* monoclinic HfO2 (space group P21/c), C on O's site next to Nb on Hf's site, charge -2, spin 1/2, on the O site with 4 Hf at a mean 2.20 Å, about C1 symmetry, nucleus: Nb with 1 C at 1.99 Å and 6 O at 2.10 to 2.36 Å, part of the defect and with the most spin: DD-PBE0 on HSE06 geometries (remark: not checked against measurements) quadrupole coupling eQVzz/h of ⁹³Nb 99.2 MHz